Computed values

dissociation of adsorbed Al(CH$_{3}$CH(CH$_{3}$)O)Cl into adsorbed AlCl and CH$_{3}$CH(CH$_{3}$)O on Al-terminated Al$_{3}$Ti(110); harmonic transition-state theory on rev-vdW-DF2 (remark: this method missed its lab check on barriers; the saddle has no imaginary mode on a rigid slab); log10(k$_{1}$/s⁻¹), forward step, T = 200 °C: 5.2; log10(k$_{1}$/s⁻¹), forward step, T = 300 °C: 6.5; log10(k$_{1}$/s⁻¹), forward step, T = 400 °C: 7.4; log10 of the site-normalized backward rate constant in s⁻¹ at unit coverages, 300 °C: 10.6
gaseous Zr(NMe2)(OH)3, name: (dimethylamido)trihydroxozirconium; ωB97X-D3(BJ); net atomic charge of zirconium in the Hirshfeld scheme: 0.82 e; Hirshfeld group charge q(NMe₂): -0.14 e; net Hirshfeld charge per coordinated OH group: -0.23 e
α-silicon nitride, $\mathrm{Ti_{i}}$ defect; HSE06 hybrid DFT (remark: a lower state may be missing; this method missed its lab check on levels); PL FWHM (300 K, hole capture, initial charge +1): 0.57 eV
aqueous half-reaction [Ce(C3H3O4)(OH)(H2O)6]²⁺ + H2O + e⁻ ⇌ [Ce(C3H2O4)(H2O)8]⁺, ligand, in any protonation state: malonate; ωB97M-V/SMD//B3LYP-D4 with 12 explicit outer waters (remark: the method's mean absolute error on like measurements is 0.19 V); E⁰ vs. standard hydrogen electrode: 1.75 V
a-SiO$_{2}$ with a surface OH coverage of 4.1 per nm², reaction Mo(CO)6 → Mo(CO)5* + CO at a full inhibitor layer of pivalic acid (bound by tBuCOOH + OH* → C5H9O2* + H2O; 2.8 per nm²), less one molecule per cell,, 1.45 nm² cell, gas at 10 Pa; transition-state theory on HSE06-D3(BJ)//r2SCAN+rVV10 (remark: not checked against measurements; one patch of a glass that a learned potential made; the slab has a lower form; with estimated vibrations); base-10 logarithm of the per-site net rate in s⁻¹ at 150 °C, assuming no competing reactions: -8.3; base-10 logarithm of the per-site net rate in s⁻¹ at 250 °C, assuming no competing reactions: -6.6; base-10 logarithm of the per-site net rate in s⁻¹ at 350 °C, assuming no competing reactions: -5.5
H-terminated 4H-SiC(0001) (one H per surface Si atom), band of the symmetric C-H stretch of CH3 bonded to Si (3 modes per cell) at the reacting site after the step Si-H* + SiMe3(NMe2) → Si-SiMe3* + HNMe2, 1.0 nm² cell; DFT (PBEsol) (remark: the product may have lower forms); intensity-weighted ⟨ν̃_harm⟩: 2941 1/cm
a-In–Ga–Zn–O with cation ratio In:Ga:Zn = 10:1:1, O atom (neighbours Ga at 1.90 Å (which has 4 O), In at 2.09 Å (5 O), In at 2.29 Å (6 O), In at 2.29 Å (4 O); 2.69 Å from the defect) at an O vacancy (charge 0; the missing O was bonded to 3 In; nearest metals In at 2.0 Å, In at 2.1 Å, In at 2.3 Å, In at 2.9 Å and Zn at 3.2 Å); r2SCAN meta-GGA (remark: not checked against measurements; a learned potential made the glass; it may ionize in a larger cell; with the core hole its sign may differ); initial-state ΔBE(O 1s) vs. the O mean in the defect-free film: 0.76 eV; O 1s binding energy shift in the initial-state approximation, relative to the same atom without the defect: 0.29 eV
α-Ga2O3 (R-3c), interstitial Ta; HSE06 hybrid DFT (remark: a lower state may be missing; a further charge may be stable; this method missed its lab check); highest stable defect charge state: 5 e; lowest value of q among the stable charge states: 0.00 e
W in place of one Mo atom 3.1 Å below the Si-terminated tetragonal MoSi2(112) surface; rev-vdW-DF2 (remark: this method missed its lab check on pure metals); formation energy of substitutional W on the Mo site (referenced to the elemental solids): 0.47 eV; segregation energy relative to the equivalent site 5.0 Å below the surface (negative if this site is favored): 0.01 eV
wurtzite-type AlN with zinc substituted on 16.7% and hafnium on 16.7% of the cation sites, stress-free, one quasi-random Al32Zn8Hf8N48 cell, single domain; DFT-LDA (remark: not checked against measurements); piezoelectric tensor component e$_{33}$: 2.32 C/m2; piezoelectric tensor component e$_{31}$: -0.72 C/m2; piezoelectric tensor component e$_{15}$: -0.34 C/m2; effective e$_{31}$ of a clamped film: -1.90 C/m2
single magnesium adatom on a suspended pristine graphene membrane, at the transition state for passing through; r2SCAN+rVV10; normal distance to the central plane of the 2D layer: 0.89 Å; Mg Bader charge: 1.66 e; atomic moment of magnesium by Hirshfeld analysis: 0.00 μB; M$_{tot}$: 0 μB; distance of closest approach between Mg and C atoms: 1.97 Å; deformation energy of the sheet: 13.33 eV
substitutional Zn at the Ni site 0.5 Å below the Ni/Si-terminated NiSi(111) surface, axes b < a < c; rev-vdW-DF2; signed vertical distance of Zn above the clean slab's top atoms: -0.27 Å; off-center displacement of Zn: 0.38 Å; closest zinc–silicon contact distance: 2.50 Å; closest zinc–nickel contact distance: 2.51 Å; Bader charge of the zinc atom: 0.21 e; largest shift in a host atom's position: 1.12 Å